Calculated properties

DFT-r2SCAN run on HfPd3Ga2 (space group P-3m1) finished: hyperbolic spectral bandwidth Δ(ħω) = 0.00 eV, mean imaginary part of the interband dielectric function from 800 to 2500 nm = 29
DFT-r2SCAN run on Sc4ZrPd (space group P4/mmm) finished: hyperbolic spectral bandwidth Δ(ħω) = 0.00 eV, mean imaginary part of the interband dielectric function from 800 to 2500 nm = 41